Simulation summary

- PF* → F* + P* on Al/Ir-terminated IrAl(110): harmonic transition-state theory on optB88-vdW//rev-vdW-DF2 (remark: the same calculation in rev-vdW-DF2 missed its lab check on barriers; an adsorbate has partly split; the saddle has no imaginary mode on a rigid slab; the saddle is mainly another motion than the bond's breaking) log10 of the forward rate constant in s⁻¹ (200 °C) 10.6, log10 of the forward rate constant in s⁻¹ (300 °C) 11.0, log10 of the forward rate constant in s⁻¹ (400 °C) 11.3
- the reaction SiFI* → SiF* + I* on Ni-terminated δ-Ni2Si(100) (axes b < a < c): harmonic transition-state theory on optB88-vdW//rev-vdW-DF2 (remark: the same calculation in rev-vdW-DF2 missed its lab check on barriers; an adsorbate has partly split; the saddle is mainly another motion than the bond's breaking) log10 of the forward rate constant in s⁻¹ (200 °C) 9.5, log10 of the forward rate constant in s⁻¹ (300 °C) 10.0, log10 of the forward rate constant in s⁻¹ (400 °C) 10.3
- loss of one H atom from adsorbed AlH₂ to the Ru(0001) surface, leaving AlH* and H*: harmonic transition-state theory on RPBE//rev-vdW-DF2 log10 of the forward rate constant in s⁻¹ (200 °C) 12.4, log10 of the forward rate constant in s⁻¹ (300 °C) 12.4, log10 of the forward rate constant in s⁻¹ (400 °C) 12.5, log10 of the backward rate constant in s⁻¹ (300 °C, per site at unit coverages) 13.1
- loss of one B atom from adsorbed BBB to the surface, forming B2* and B*, on Si-terminated TaSi₂(10-12): harmonic transition-state theory on RPBE//rev-vdW-DF2 (remark: the surface itself rearranges; the saddle has no imaginary mode on a rigid slab) log10 of the forward rate constant in s⁻¹ (200 °C) 8.4, log10 of the forward rate constant in s⁻¹ (300 °C) 9.2, log10 of the forward rate constant in s⁻¹ (400 °C) 9.7
- surface reaction Ti(N(CH₃)₂)2Cl₂(ads) + AlH₂(ads) → Ti(N(CH₃)₂)2Cl(ads) + AlH₂Cl(ads) on aluminum-terminated γ-TiAl(110): harmonic transition-state theory on r2SCAN+rVV10//rev-vdW-DF2 (remark: the same calculation in rev-vdW-DF2 missed its lab check on barriers; the slab's lower magnetic state isn't used) log10 of the forward rate constant in s⁻¹ (200 °C, per site at unit coverages) 6.7, log10 of the forward rate constant in s⁻¹ (300 °C, per site at unit coverages) 7.8, log10 of the forward rate constant in s⁻¹ (400 °C, per site at unit coverages) 8.6
- Mo(CH₃)F₅* fragmentation step giving MoF₅* + CH₃* on an Mo(321) slab: harmonic transition-state theory on optB88-vdW//rev-vdW-DF2 (remark: the same calculation in rev-vdW-DF2 missed its lab check on barriers; further bonds break past the saddle) log10 of the forward rate constant in s⁻¹ (200 °C) 12.4, log10 of the forward rate constant in s⁻¹ (300 °C) 12.4, log10 of the forward rate constant in s⁻¹ (400 °C) 12.4, log10 of the backward rate constant in s⁻¹ (300 °C, per site at unit coverages) -2.8
- reaction cyclo[CH(Si)CHCHCHCH]* → (Cp)* + Si* on Si-terminated NbSi2(10-12): harmonic transition-state theory on r2SCAN+rVV10//rev-vdW-DF2 (remark: the same calculation in rev-vdW-DF2 missed its lab check on barriers; the barrier may be too low, as DFT didn't follow the whole path) log10 of the forward rate constant in s⁻¹ (200 °C) 2.1, log10 of the forward rate constant in s⁻¹ (300 °C) 4.2, log10 of the forward rate constant in s⁻¹ (400 °C) 5.7, log10 of the backward rate constant in s⁻¹ (300 °C, per site at unit coverages) 4.7
- the reaction HCN* → CN* + H* on Cu(111): harmonic transition-state theory on optB88-vdW//rev-vdW-DF2 (remark: the same calculation in rev-vdW-DF2 missed its lab check on barriers) log10 of the forward rate constant in s⁻¹ (200 °C) 3.5, log10 of the forward rate constant in s⁻¹ (300 °C) 5.2, log10 of the forward rate constant in s⁻¹ (400 °C) 6.4, log10 of the backward rate constant in s⁻¹ (300 °C, per site at unit coverages) 2.1, log10 of the reaction probability per collision from the gas (300 °C) -6.8